Simulation summary

With HSE06, we obtain for rock salt chromium nitride (remark: not the ground state) a total magnetic moment per atom of 1.5 μ_B/atom.
Calculations on HfMoN2 in No. 164 with SCAN (remark: doubtful: it includes the strain energy of another functional's geometry) yield a formation energy of -1.0 eV per atom.
With SCAN, we obtain for Ga2Al2P3As in No. 38 (applied [001]–[010] shear of +5.4%) a calculated band gap E_g of 1.4 eV.
With HSE06@PBE, we obtain for HgZn3S4 in P3m1 a calculated band gap E_g of 1.7 eV.
With PBEsol, we obtain for WMoO6 in Cmm2 (started as Cmm2 (form 1)) a formation energy of -2.1 eV per atom.
Calculations on MnFe4Pd2Ni3 in No. 99 with PBEsol yield a density of states N(E) averaged over approximately E_F ± 0.2 eV of 0.793 states/eV per atom, a spin polarisation in the vicinity of the Fermi level of -51.20 % and a maximum site-projected spin moment of 3.354 μB.
With SevenNet-l3i5 (machine-learned potential), we obtain for Co2HfGa2 in No. 139 (-1% strain applied along the [001] axis) a V/N of 15 A^3/atom.
Calculations on NaVO2 in No. 12 (fixed NaCrO2 cell) with PBE yield a total magnetic moment per atom of 0.0 μ_B/atom.